Computed values

| Crystal | Symmetry | Functional | Result |
|---|---|---|---|
| TaTi₂C₃ | P-6m2 | r2SCAN | volume 11.0 Å^3/atom |
| LiAg₃In₂Cl₆ | C2 | r2SCAN | relative permittivity ε_r (electronic contribution, averaged over directions) 4.265; long-wavelength index of refraction (isotropic average) 2.065 |
| HfSi₃O₈ | Immm | PBEsol | bulk modulus 264 GPa |
| PbSi2Ge3 | P3m1 | r2SCAN | mean density of states in a window of roughly ±0.4 eV centred on E_F 0.179 states/eV per atom |